formula & symmetry & method & DOS near E$_{F}$ (about ±0.2 eV) [states/eV per atom] & average band velocity magnitude at E$_{F}$ [10⁵ m/s] \\
\hline
WMo & Cmmm & WC & 0.520 & 8.237 \\